Computed values

When C2F4 (space group P21/c) is calculated with HSE06+D3, the calculated electronic band gap is 6.48 eV.